First-principles data

GeNbSe<sub>4</sub> (P2<sub>1</sub>, #4) by r²SCAN+rVV10 -> total magnetic moment per atom 0.00 μ_B/atom